Within ωB97M-V/C-PCM//B3LYP-D4, the Si–O cleavage reaction Si(CH3)2(OH)–OSiH3 + OH⁻ + N(CH3)4⁺ in water (cluster model of low-κ OSG) (3 extra explicit H2O, [preassociated etchant] = 1 M, associative mechanism) (remark: this method missed its lab check) is found to have a Gibbs energy barrier at 25 °C (largest rise from the reactants or any minimum reached first) of 58.3 kJ/mol and a log10 of the Eyring rate per bond in s⁻¹ (25 °C, 1 mol/L of preassociated etchant) of 2.6.

aqueous Si–N hydrolysis of the Si(NH2)3-NH2 cluster model of SiN_x with water as the attacking species (+2 explicit H2O, pure H2O, associative, not the lowest path found) was studied in PBE0-D3(BJ)/SMD//B3LYP-D4 (remark: this method missed its lab check; ωB97M-V's Si-N barriers are far below those from measured etch rates), where its Gibbs energy barrier at 25 °C (largest rise from the reactants or any minimum reached first) equals 77.2 kJ/mol.

Within PBE0-D3(BJ)/SMD//B3LYP-D4, the aqueous oxidation of the Ge-H bond of Ge(SiH3)3-H (a cluster model of SiGe) by peracetic acid with HF (3 further explicit waters, etchant at 1 mol/L, its parts already together, one-step oxidation) (remark: this method missed its lab check; B3LYP-D4 and ωB97M-V disagree, so the saddle may be misplaced; ωB97M-V's barriers for Ge and SiGe are far above those from measured etch rates) is found to have a Gibbs energy barrier at 25 °C (largest rise from the reactants or any minimum reached first) of 97.6 kJ/mol and a log10 of the Eyring rate per bond in s⁻¹ (25 °C, 1 mol/L of preassociated etchant) of -4.3.

Within ωB97M-V/SMD//B3LYP-D4, H2PO4⁻ attack on a Si(CH2SiH3)(OH)2-NHSiH3 cluster representing SiCN with Si–N bond rupture in aqueous medium (3 extra explicit H2O, [etchant] = 1 M, associative pathway) (remark: this method missed its lab check; ωB97M-V's Si-N barriers are far below those from measured etch rates) is found to have a Gibbs energy barrier at 25 °C (largest rise from the reactants or any minimum reached first) of 63.4 kJ/mol, a log10 of the Eyring rate per bond in s⁻¹ (25 °C, 1 mol/L of etchant) of 1.7 and a log10 of the second-order Eyring rate constant per bond in L mol⁻¹ s⁻¹ (25 °C, dilute limit) of 1.7.

the aqueous cleavage of the Si-O bond of Si(CH2NH2)(OH)2-OSiH3 (a cluster model of a low-k film or a silane's monolayer) by H3PO4 (3 further explicit waters, etchant at 1 mol/L, associative path) was studied in PBE0-D3(BJ)/SMD//B3LYP-D4 (remark: this method missed its lab check), where its Gibbs energy barrier at 25 °C (largest rise from the reactants or any minimum reached first) equals 53.0 kJ/mol and its log10 of the Eyring rate per bond in s⁻¹ (25 °C, 1 mol/L of etchant) equals 3.5.

Within ωB97M-V/SMD//B3LYP-D4, the aqueous cleavage of the B-O bond of B(OH)2-OPO(OH)2 (a cluster model of borophosphosilicate glass) by H3PO4 (3 extra explicit H2O, [etchant] = 1 M, associative pathway) (remark: this method missed its lab check; a lower path may exist) is found to have a Gibbs energy barrier at 25 °C (largest rise from the reactants or any minimum reached first) of 19.7 kJ/mol and a log10 of the Eyring rate per bond in s⁻¹ (25 °C, 1 mol/L of etchant) of 9.3.

OH⁻ attack on a SiF3-OSi(OH)3 cluster representing SiO2 with Si–O bond rupture in aqueous medium (4 extra explicit H2O, [etchant] = 1 M, associative pathway) was studied in ωB97M-V/SMD//B3LYP-D4 (remark: this method missed its lab check), where its Gibbs energy barrier at 25 °C (largest rise from the reactants or any minimum reached first) equals 65.9 kJ/mol and its log10 of the Eyring rate per bond in s⁻¹ (25 °C, 1 mol/L of etchant) equals 1.3.

the aqueous cleavage of the Ge-Ge bond of GeH-Ge at a corner of a ten-atom cage cut from germanium and capped with H, as on a (111) face (a cluster model of germanium) by water (direct mechanism in pure water, no adduct, 3 extra explicit H2O) was studied in ωB97M-V/C-PCM//B3LYP-D4 (remark: this method missed its lab check; rough, as its top isn't a saddle; ωB97M-V's barriers for Ge and SiGe are far above those from measured etch rates), where its Gibbs energy barrier at 25 °C (largest rise from the reactants or any minimum reached first) equals 179.5 kJ/mol and its log10 of the Eyring rate per bond in s⁻¹ (25 °C, in pure water) equals -18.7.

Within LC-ωPBE-D3(BJ)/SMD//B3LYP-D4, the aqueous oxidation of the Si-H bond of SiH2(SiH3)-H (a cluster model of silicon) by H2SO5 (3 further explicit waters, etchant at 1 mol/L, its parts already together, one-step oxidation) (remark: this method missed its lab check; B3LYP-D4 and ωB97M-V disagree, so the saddle may be misplaced) is found to have a Gibbs energy barrier at 25 °C (largest rise from the reactants or any minimum reached first) of 161.7 kJ/mol and a log10 of the Eyring rate per bond in s⁻¹ (25 °C, 1 mol/L of preassociated etchant) of -15.5.

the aqueous cleavage of the Si-N bond of SiF3-N(CH3)SiH3 (a cluster model of SiCN) by acid hydrolysis with H3O⁺ (3 further explicit waters, etchant at 1 mol/L, associative path) was studied in LC-ωPBE-D3(BJ)/SMD//B3LYP-D4 (remark: this method missed its lab check; ωB97M-V's Si-N barriers are far below those from measured etch rates), where its Gibbs energy barrier at 25 °C (largest rise from the reactants or any minimum reached first) equals 60.5 kJ/mol and its log10 of the Eyring rate per bond in s⁻¹ (25 °C, 1 mol/L of etchant) equals 2.2.

Within ωB97M-V/C-PCM//B3LYP-D4, the aqueous cleavage of the In-O bond of [In(OH)3-OSi(OH)3]⁻ (a cluster model of a silicate of In) by H2O2 (keeping its O-O bond) (3 additional explicit H₂O, etchant at 1 mol L⁻¹, path starting with binding of the new group at the metal center) (remark: this method missed its lab check; the metal has fewer neighbors than in many solids, so may react far more easily than its film; the metal may hold too few waters; ωB97M-V's barriers on metals are below measured ones; forms with a further bridge, which can be much lower, were left out) is found to have a Gibbs energy barrier at 25 °C (largest rise from the reactants or any minimum reached first) of 44.7 kJ/mol and a log10 of the Eyring rate per bond in s⁻¹ (25 °C, 1 mol/L of etchant) of 5.0.

OH⁻ attack on a TaO(OH)2-OTaO(OH)2 cluster representing Ta2O5 with Ta–O bond rupture in aqueous medium (no added explicit waters, c(etchant) = 1 mol dm⁻³, via hydrolysis) was studied in r2SCAN-D4/SMD//B3LYP-D4 (remark: this method missed its lab check; rough, as its top isn't a saddle; the metal has fewer neighbors than in many solids, so may react far more easily than its film; the metal may hold too few waters; with so few waters the barrier may be far off; ωB97M-V's barriers on metals are below measured ones; forms with a further bridge, which can be much lower, were left out), where its Gibbs energy barrier at 25 °C (largest rise from the reactants or any minimum reached first) equals 60.9 kJ/mol and its log10 of the Eyring rate per bond in s⁻¹ (25 °C, 1 mol/L of etchant) equals 2.1.

Within PBE0-D3(BJ)/SMD//B3LYP-D4, the aqueous cleavage of the Si-N bond of SiF3-NHCH3 (a cluster model of SiCN) by F⁻ (3 further explicit waters, etchant at 1 mol/L, associative path) (remark: this method missed its lab check; ωB97M-V's Si-N barriers are far below those from measured etch rates) is found to have a Gibbs energy barrier at 25 °C (largest rise from the reactants or any minimum reached first) of 44.2 kJ/mol and a log10 of the Eyring rate per bond in s⁻¹ (25 °C, 1 mol/L of etchant) of 5.1.

Si–O bond scission by water in the low-k SiOCH cluster model Si(CH3)F2–OSiH3 under aqueous conditions (in neat water with 3 additional explicit waters, associative route) was studied in DLPNO-CCSD(T)/CBS//B3LYP-D4 plus ωB97M-V/SMD solvation (remark: this method missed its lab check), where its Gibbs energy barrier at 25 °C (largest rise from the reactants or any minimum reached first) equals 86.1 kJ/mol and its log10 of the Eyring rate per bond in s⁻¹ (25 °C, in pure water) equals -2.3.

cleavage of the Si-C bond in Si(OH)3-CF3 by aqueous HF2⁻, a cluster model for as-deposited and plasma-treated low-k dielectrics (3 extra explicit H2O, [etchant] = 1 M, associative pathway) was studied in PBE0-D3(BJ)/SMD//B3LYP-D4 (remark: this method missed its lab check), where its Gibbs energy barrier at 25 °C (largest rise from the reactants or any minimum reached first) equals 67.7 kJ/mol and its log10 of the Eyring rate per bond in s⁻¹ (25 °C, 1 mol/L of etchant) equals 0.9.

Within LC-ωPBE-D3(BJ)/SMD//B3LYP-D4, the aqueous cleavage of the Si-Ge bond of SiH(OH)2-GeH3 (a cluster model of SiGe) by OH⁻ with N(CH3)4⁺ (3 further explicit waters, etchant at 1 mol/L, its parts already together, associative path) (remark: this method missed its lab check; ωB97M-V's barriers for Ge and SiGe are far above those from measured etch rates) is found to have a Gibbs energy barrier at 25 °C (largest rise from the reactants or any minimum reached first) of 45.1 kJ/mol and a log10 of the Eyring rate per bond in s⁻¹ (25 °C, 1 mol/L of preassociated etchant) of 4.9.

Within ωB97M-V/SMD//B3LYP-D4, F⁻ attack on a Ge(OH)3-OGe(OH)3 cluster representing GeO2 with Ge–O bond rupture in aqueous medium (6 extra explicit H2O, [etchant] = 1 M, associative pathway) (remark: this method missed its lab check) is found to have a Gibbs energy barrier at 25 °C (largest rise from the reactants or any minimum reached first) of 57.4 kJ/mol, a log10 of the Eyring rate per bond in s⁻¹ (25 °C, 1 mol/L of etchant) of 2.7 and a log10 of the second-order Eyring rate constant per bond in L mol⁻¹ s⁻¹ (25 °C, dilute limit) of 6.5.

the reaction of the F⁻ anion with the silicon nitride model compound SiF3-NHSiH3 to break the Si–N bond under aqueous conditions (extra explicit waters: 4, etchant: 1 M, mechanism: associative, path: alternative to the lowest found) was studied in DLPNO-CCSD(T)/CBS//B3LYP-D4 plus ωB97M-V/SMD solvation (remark: this method missed its lab check; ωB97M-V's Si-N barriers are far below those from measured etch rates), where its Gibbs energy barrier at 25 °C (largest rise from the reactants or any minimum reached first) equals 56.1 kJ/mol.

Within LC-ωPBE-D3(BJ)/SMD//B3LYP-D4, HF attack on a Ga(OH)2(H2O)-AsH2 cluster representing GaAs with Ga–As bond rupture in aqueous medium (no additional explicit waters, 1 M etchant, path with the incoming group binding the metal first) (remark: this method missed its lab check; the metal has fewer neighbors than in many solids, so may react far more easily than its film; the metal may hold too few waters; ωB97M-V's barriers on metals are below measured ones) is found to have a Gibbs energy barrier at 25 °C (largest rise from the reactants or any minimum reached first) of 72.3 kJ/mol and a log10 of the Eyring rate per bond in s⁻¹ (25 °C, 1 mol/L of etchant) of 0.1.

the aqueous cleavage of the Ge-N bond of GeF3-NHGe(OH)3 (a cluster model of the oxidised surface of a nitride of Ge) by HF2⁻ (3 further explicit waters, etchant at 1 mol/L, an alternative to the lowest path found, associative path) was studied in r2SCAN-D4/SMD//B3LYP-D4 (remark: this method missed its lab check; rough, as a constrained structure stands in for a saddle), where its Gibbs energy barrier at 25 °C (largest rise from the reactants or any minimum reached first) equals 53.7 kJ/mol.

Within r2SCAN-D4/SMD//B3LYP-D4, HF attack on a WO2(OH)-OWO2OH cluster representing WO3 with W–O bond rupture in aqueous medium (2 additional explicit H₂O, etchant at 1 mol L⁻¹, path starting with binding of the new group at the metal center) (remark: this method missed its lab check; a lower path may exist; rough, as its top isn't a saddle; the metal has fewer neighbors than in many solids, so may react far more easily than its film; the metal may hold too few waters; ωB97M-V's barriers on metals are below measured ones; forms with a further bridge, which can be much lower, were left out) is found to have a Gibbs energy barrier at 25 °C (largest rise from the reactants or any minimum reached first) of 47.1 kJ/mol and a log10 of the Eyring rate per bond in s⁻¹ (25 °C, 1 mol/L of etchant) of 4.5.

Within r2SCAN-D4/SMD//B3LYP-D4, F⁻ attack on a TaO(OH)2-OTaO(OH)2 cluster representing Ta2O5 with Ta–O bond rupture in aqueous medium (1 extra explicit water, etchant concentration 1 mol dm⁻³, route on which the metal binds the new group first) (remark: this method missed its lab check; the metal has fewer neighbors than in many solids, so may react far more easily than its film; the metal may hold too few waters; with so few waters the barrier may be far off; ωB97M-V's barriers on metals are below measured ones; forms with a further bridge, which can be much lower, were left out) is found to have a Gibbs energy barrier at 25 °C (largest rise from the reactants or any minimum reached first) of 43.8 kJ/mol and a log10 of the Eyring rate per bond in s⁻¹ (25 °C, 1 mol/L of etchant) of 5.1.

hydrolysis of the Si–N bond in the SiCN cluster model SiF3-NHSi(CH3)3 by H2O in aqueous solution (in neat water with 3 additional explicit waters, associative route) was studied in PBE0-D3(BJ)/SMD//B3LYP-D4 (remark: this method missed its lab check; rough, as its top isn't a saddle; ωB97M-V's Si-N barriers are far below those from measured etch rates), where its Gibbs energy barrier at 25 °C (largest rise from the reactants or any minimum reached first) equals 30.4 kJ/mol and its log10 of the Eyring rate per bond in s⁻¹ (25 °C, in pure water) equals 7.5.

Within ωB97M-V/C-PCM//B3LYP-D4, the aqueous cleavage of the Si-N bond of Si(NH2)2-NH in the ring Si(NH2)2NH(SiH2NH)3 (a cluster model of silicon nitride) by F⁻ (3 further explicit waters, etchant at 1 mol/L, associative path) (remark: this method missed its lab check; ωB97M-V's Si-N barriers are far below those from measured etch rates) is found to have a Gibbs energy barrier at 25 °C (largest rise from the reactants or any minimum reached first) of 86.0 kJ/mol and a log10 of the Eyring rate per bond in s⁻¹ (25 °C, 1 mol/L of etchant) of -2.3.